Computed values

According to PBE+D3(BJ), Te3SeO12 (P-1) (remark: doubtful: it includes the strain energy of another functional's geometry) has a ΔE_mix vs. Pnma TeO3 and Pnma SeO3 of 11.13 meV atom⁻¹.